First-principles data

Calculations on iridium dioxide (space group P4₂/mnm, no. 136) (rutile-type, [001] shear of (010) planes, otherwise stress-free) with DFT (r2SCAN) (remark: this method missed its lab check; another distortion may set in much earlier; run without spin, though a magnetic state lies lower at the highest stress) yield a ratio of ideal shear strength to shear modulus of 0.338.